Formula  Symmetry  System  Theory  Result
RuCo$_3$PdSi$_{10}$  Imm2  -  rSCAN  density of states within about 0.4 eV of the Fermi level 0.349 states/eV per atom
SrCaSn$_2$O$_6$  P4/mmm  -  rigid-ion Morse (force field)  shear modulus (Hill average) 92.54 GPa; Young's modulus (Hill average) 232.0 GPa; elastic constant C11 299.9 GPa; elastic constant C12 86.69 GPa; elastic constant C13 84.96 GPa; elastic constant C33 300.6 GPa
CsCl-type ScAl  -  -  LDA  density of states within about 0.2 eV of the Fermi level 0.395 states/eV per atom; mean Fermi velocity 4.325 10⁵ m/s
PbCdS2  Cm  -  B3PW91  calculated band gap 0.77 eV
ordered Cd$_{0.5}$Zn$_{0.5}$O  P3m1  +2.25% (0001) biaxial strain, out-of-plane dimension fixed  r²SCAN  calculated smallest direct gap 0.376 eV
ZrSi$_2$O$_6$  C222  -1.2% equibiaxial strain in (001)  HSE06@PBE  calculated band gap 6.78 eV
BaCaNb$_2$O$_6$  P4/mmm  -  PBEsol  density 5.842 g/cm³; mean distance to the nearest neighbour 2.165 Å; lattice constant a 4.031 Å; lattice constant c 8.032 Å; mean distance from the Ba site to its 12 nearest neighbours 2.886 Å
Na$_2$B$_2$MnO$_6$  R-3  -  PBE+U  largest spin moment on one atom 3.200 μB